Q: What does harmonic transition-state theory on r2SCAN+rVV10//rev-vdW-DF2 give for the reaction CH2NH* → CH2N* + H* on Cu(111) (remark: the same calculation in rev-vdW-DF2 missed its lab check on barriers)?
A: The log10 of the forward rate constant in s⁻¹ (200 °C) is 1.0, the log10 of the forward rate constant in s⁻¹ (300 °C) is 3.1, the log10 of the forward rate constant in s⁻¹ (400 °C) is 4.5, the log10 of the backward rate constant in s⁻¹ (300 °C, per site at unit coverages) is 2.3 and the log10 of the reaction probability per collision from the gas (300 °C) is -5.4.

Q: What does DD-PBE0 give for one added water molecule (whole or as two hydroxyls) in amorphous In-Ga-Zn oxide (In:Ga:Zn = 1:3:6) (at a site beside a void where it rests at charge 0 as two hydroxyls, with O bonded to Zn at 1.93 Å, Zn at 1.93 Å, and O bonded to Ga at 1.86 Å, Zn at 1.92 Å, Fermi level at the conduction band minimum, against water vapour) (remark: a learned potential made the glass; not checked against measurements, and a related check on crystals missed; without dispersion; one site in one model; includes a lasting rearrangement of the glass)?
A: The formation energy (charge 0) is -1.72 eV.

Task: estimate the a collision-limit estimate on CCSD(T)//PBE0-D3(BJ) result for the gas-phase reaction HfF4 → HfF3 + F (remark: not checked against measurements).
Answer: log10 of an upper bound on the high-pressure rate constant in s⁻¹ (200 °C) -56.7, log10 of an upper bound on the high-pressure rate constant in s⁻¹ (300 °C) -43.8 and log10 of an upper bound on the high-pressure rate constant in s⁻¹ (400 °C) -34.7

Q: What does PBEsol on r2SCAN+rVV10 geometries give for a (001)-oriented SrRuO3/P4mm-PbTiO3/SrRuO3 heterostructure with SrO-terminated electrodes under short-circuit boundary conditions (17 cation planes thick, ending in TiO2, cubic perovskite SrRuO3 strained to fit the film, abrupt single-domain model, with Sn in place of all the outermost cations at its top interface, polarized away from the top interface) (remark: the same calculation in HSE06 missed its lab check; sensitive to spin; carriers spilled into the film in r2SCAN+rVV10, so barriers and fields reflect a pinned band edge, not the interface)?
A: The electron barrier (interface that the polarization points away from) is 0.98 eV, the electron barrier (interface that the polarization points toward) is -0.25 eV, the hole barrier (interface that the polarization points away from) is 0.63 eV and the hole barrier (interface that the polarization points toward) is 1.86 eV.

Task: estimate the PBEsol ΔSCF on r2SCAN+rVV10 geometries result for a surface Al atom (bonded to 3 O, and to Cl of the adsorbate; 0.2 Å above the adsorbate-free surface's top heavy atom; one of 2 alike) beside intact adsorbed SiH2Cl2 on bare α-Al2O3(0001) (coverage 0.73 per nm²) (remark: its lab check passed, but had no case like this; its calibration, in a metal, may not carry over; at best metastable, as a reacted form is lower).
Answer: core-level Al 2p3/2 binding energy (from the vacuum level of the adsorbate-free surface, calibrated to one measured line) 78.77 eV

Task: estimate the r2SCAN-D4//PBE0-D3(BJ) result for the gas-phase reaction Ru(CH2CHCH2)2(cod) → RuH(CH2CHCH2)(cod) + CH2CCH2 (cod: 1,5-cyclooctadiene) (remark: not checked against measurements).
Answer: reaction enthalpy at 298 K 219.7 kJ/mol

Task: estimate the r2SCAN-D4//ωB97X-D3(BJ) result for the gas-phase ion-pair formation e⁻ + HfCp2(OH)2 → HfCp(OH)2⁺ + Cp⁻ + e⁻ (remark: not checked against measurements).
Answer: thermochemical threshold energy at 0 K 7.77 eV

Task: estimate the optB88-vdW//rev-vdW-DF2 result for the reaction Ti(CH3CH(CH3)O)4* + H* → Ti(CH3CH(CH3)O)3* + CH3CH(CH3)OH* on Al-terminated Al3Ti(110) (remark: the same calculation in rev-vdW-DF2 missed its lab check; the saddle is only one stage's, and another may be higher; DFT didn't follow the whole path).
Answer: activation barrier from the separately adsorbed reactants 1.98 eV

Task: estimate the vdW-DF2 result for tricarbonyl(1,3-cyclohexadiene)ruthenium adsorbed on bare Ru(0001) (coverage 0.99 per nm², reacted: split into RuC8H8O2 (on Ru) and CO (on Ru), 1 Ru-C bond opened) (remark: the same calculation in r2SCAN+rVV10 missed its lab check; other products may be lower).
Answer: reactive adsorption energy from the gas (negative if exothermic) -2.14 eV

Q: What does RPBE give for Al at the Σ9 (114)[1-10] symmetric tilt grain boundary in bcc Mo (one solute atom per 0.84 nm²) (remark: the same calculation in r2SCAN missed its lab check)?
A: The segregation energy from a substitutional site in bulk Mo (negative if bound) (most stable site) is -0.36 eV.

Q: What does r²SCAN give for Y-Nb co-doped Pbcn HfO2 (3.12 cat.% Y, 3.12 cat.% Nb) (relaxed lattice parameters and positions (zero stress), one Hf30YNbO64 SQS, no configurational averaging) (remark: not checked against measurements)?
A: The calculated band gap (counting any defect levels) is 4.1 eV.

Task: estimate the ωB97M-V//ωB97X-D3(BJ) result for the gas-phase dissociative electron attachment e⁻ + Ge(NHMe)(NEtMe) → Ge(NHMe) + NEtMe⁻ (remark: not checked against measurements).
Answer: thermochemical threshold energy at 0 K 2.43 eV

Task: estimate the r2SCAN+rVV10 result for non-polar orthorhombic HfO2 (space group Pbcn) doped with 3.12 cat.% Sr and charge-balanced by oxygen vacancies on 1.56% of oxygen sites (polar-phase (001) in-plane lattice, ε∥ = -2%, this phase in its lowest-energy epitaxial orientation, single quasirandom Hf31SrO63 supercell) (remark: not checked against measurements).
Answer: energy relative to the polar Pca21 film 46.5 meV per formula unit

Q: What does r²SCAN give for Mg-doped wurtzite ZnO with Mg on 33.3% of cation sites ((0001) film, -3% epitaxial strain, one Zn32Mg16O48 SQS supercell) (remark: not checked against measurements)?
A: The static permittivity perpendicular to c (at fixed strain) is 7.03 and the static permittivity along c (at fixed strain) is 7.65.

Q: What does HSE06 (relaxed in HSE06) give for the nitrogen-on-oxygen substitutional defect in InGaZnO4 (amorphous, 270 K/ps cooling) (at an O position whose bonds measured 1.90 and 2.04 Å to Ga and 2.12 and 2.30 Å to In before the defect was created) (remark: a learned potential made the glass; not checked against measurements, and a related check on crystals missed; one site in one model)?
A: The transition level below conduction band (+1/0) is 0.26 eV, the transition level below conduction band (0/-1) is 0.95 eV, the transition level above valence band (+1/-1) is 2.05 eV, the transition level above valence band (+1/0) is 2.40 eV and the transition level above valence band (0/-1) is 1.70 eV.

Task: estimate the RPBE//r2SCAN+rVV10 result for the etch step (*O)SiF3 + FNO(g) → *ONO + SiF4(g) (FNO breaking the last Si-O back bond; once the site has reacted with 1 HF) on SiO2 (amorphous, F coverage 4.1 nm⁻²) (surface Si with pre-reaction bonds to F of 1.56, 1.57 and 1.57 Å and to O of 1.61 Å, of which the 1.61 Å one breaks, lateral cell area 1.45 nm²) (remark: r2SCAN+rVV10 missed its lab check on barriers; a lower path may exist; one patch of a glass that a learned potential made; one site of one small amorphous model; the surface is metastable, as it has a lower form).
Answer: activation barrier (from the adsorbed state) 1.19 eV, transition-state energy (relative to the separated reactants) 1.21 eV and reverse barrier (from the adsorbed products) 1.19 eV

Task: estimate the PBE0-D3(BJ)/SMD//B3LYP-D4 result for the aqueous cleavage of the Si-N bond of Si(NH2)2F-NHSiH3 (a cluster model of silicon nitride) by HF (3 further explicit waters, etchant at 1 mol/L, associative path) (remark: this method missed its lab check; the change with temperature is unreliable; probably overstates the barrier, as another protonated group would leave first; another path, with a much lower barrier, may be taken instead; ωB97M-V's Si-N barriers are far below those from measured etch rates).
Answer: log10 of the Eyring rate per bond in s⁻¹ (80 °C, 1 mol/L of etchant) 3.9

Task: estimate the r2SCAN ΔSCF on r2SCAN+rVV10 geometries result for a C atom (bonded to 3 H and Ga; one of 3 alike) of intact adsorbed GaMe3 on bare Si(100), with buckled dimers (p(2×2)) (coverage 0.85 per nm²) (remark: its lab check passed, but had no case like this; at best metastable, as a reacted form is lower).
Answer: core-level C 1s binding energy (from the vacuum level of the adsorbate-free surface, calibrated to one measured line) 287.33 eV

Q: What does r2SCAN+rVV10//rev-vdW-DF2 give for SiHF3 adsorbed on Ru/Si-terminated CsCl-type RuSi(110) (remark: the same calculation in rev-vdW-DF2 missed its lab check; a pose with a barely broken bond is lower; some starts fell apart, so it may be short-lived)?
A: The adsorption energy (negative if bound) is -0.26 eV and the formation energy (against HF(g), SiH4(g) and H2(g)) is -4.42 eV.

Task: estimate the HSE06 ΔSCF result for an O atom (bonded to 2 Si at 1.61 to 1.64 Å with an angle of 137°; 2.6 Å from the defect's centre; 5.4 Å into the amorphous SiO2 from the interface) at an O vacancy (charge 0; 4.7 Å into the amorphous SiO2 from the interface) in a stack of SiO2 on (110)-oriented Si0.75Ge0.25 strained to match the silicon lattice (remark: atoms' shifts narrowly missed their lab check; one small model of the interface).
Answer: core-level O 1s binding-energy shift (relative to the same atom without the defect) -0.30 eV

Q: What does PBEsol (partly with r2SCAN force constants) + T-matrix and Boltzmann transport give for Sc on Mg's site in MgO (space group Fm-3m) (charge +1, no free-carrier scattering, 1e20 defects/cm³, 300 K, relaxation-time approximation) (remark: the same calculation in r2SCAN missed its lab check on dopants that give free carriers; the defect's scattering is probably a little low)?
A: The phonon frequency (below which 50% of the heat is carried) is 6.1 THz and the phonon mean free path (below which 50% of the heat is carried) is 36 nm.

Task: estimate the ωB97M(2)//PBE0-D3(BJ) result for the gas-phase reaction BH2(vinyl) → BH + C2H4 (remark: not checked against measurements).
Answer: reaction enthalpy at 298 K 380.8 kJ/mol

Task: estimate the r2SCAN+rVV10 result for the monoclinic P21/c phase of HfO2 with 12.5% of its cations replaced by cerium atoms grouped on neighbouring sites (Hf28Ce4O64 supercell, zero stress).
Answer: mean Bader charge of Ce 2.41 e, mean Bader charge of Hf 2.72 e and mean Bader charge of O -1.34 e

Q: What does r2SCAN+rVV10//rev-vdW-DF2 give for CH2C adsorbed on the Rh(111) surface precovered with 6.0 × 10^14 CO/cm² (slab area 1.01 × 10⁻¹⁴ cm² per cell) (remark: the same calculation in rev-vdW-DF2 missed its lab check on clean surfaces; the slab's lower magnetic state isn't used)?
A: The formation energy (against CH4(g) and H2(g)) is 1.69 eV and the change in adsorption energy from the clean surface (positive if weaker) is 0.01 eV.

Task: estimate the scalar-relativistic r2SCAN result for an isolated pair of neutral O and Cu atoms (lowest electronic state found, positive if the Cu end is positive).
Answer: dipole moment (0.4 Å apart) -0.83 D, dipole moment (0.45 Å apart) -1.41 D, dipole moment (0.5 Å apart) -1.79 D, dipole moment (0.6 Å apart) -2.26 D, dipole moment (0.7 Å apart) -0.44 D and dipole moment (0.8 Å apart) -0.35 D

Q: What does rev-vdW-DF2 give for the reaction TiCpCl2* → TiCl2* + (Cp)* on Al-terminated γ-TiAl(110) (remark: this method puts whole depositions too far uphill)?
A: The reaction energy (each species adsorbed separately) is 0.85 eV.

Task: estimate the rev-vdW-DF2 result for H2S on an initially clean (110) surface of RuAl (associative (non-dissociative) adsorption at 1.00 nm⁻²) (remark: at best metastable, as a reacted form is lower in r2SCAN+rVV10).
Answer: shortest bond from adsorbate S to surface Ru 2.33 Å

Q: What does r²SCAN give for Ni at the coincidence interface of Ru(0001) with Ti-terminated TiN(111) (one solute atom per 1.01 nm², matched at 16:13 surface cells, rotated by 13.9°, TiN strained by 0.3% and 0.3%) (remark: not checked against measurements; an idealized interface, with no sites tried inside the TiN; the conductor would break within itself first)?
A: The free-surface segregation energy from a substitutional site in bulk Ru (negative if bound) (solute on the TiN fracture surface) is -0.21 eV.

Q: What does PBE0-D3(BJ) give for the gas-phase reaction PH2(OEt) → PH3 + MeCHO (remark: not checked against measurements)?
A: The reaction enthalpy at 298 K is 63.2 kJ/mol and the reaction entropy at 298 K and 1 bar is 160 J/(mol K).

Task: estimate the detailed balance with unit sticking on rev-vdW-DF2 result for adsorbed AlH(CH3)Cl on Al/Sc-terminated Al3Sc(111) (remark: this method missed its lab check on binding energies; some starts fell apart, so it may be short-lived).
Answer: log10 of the desorption rate constant in s⁻¹ (200 °C) -0.2, log10 of the desorption rate constant in s⁻¹ (300 °C) 2.8 and log10 of the desorption rate constant in s⁻¹ (400 °C) 4.9

Task: estimate the r²SCAN result for a tantalum atom occupying a hafnium lattice site (Ta_Hf) in polar orthorhombic HfO2 (space group Pca2_1) (net spin moment: 0 μB for charge -3, 1 μB for charge -4) (remark: such energies were too low in their lab check).
Answer: vertical photoionization energy (electron release from charge -4) 1.42 eV and vertical emission energy if radiative (hole capture at charge -4) 3.52 eV

Q: What does r²SCAN give for a Zn atom (bonded to 4 O; 3.68 Å from the defect) at an O vacancy (charge 0; the missing O was bonded to 1 In and 4 Zn; nearest metals Zn at 1.7 Å, Zn at 1.7 Å, In at 2.3 Å, Zn at 2.3 Å and Zn at 2.4 Å) in amorphous InZnO_x (In/Zn = 1/5) (remark: such values missed their lab check; a learned potential made the glass; it may ionize in a larger cell)?
A: The quadrupole coupling C_Q of ⁶⁷Zn is -19.6 MHz and the field-gradient asymmetry η is 0.20.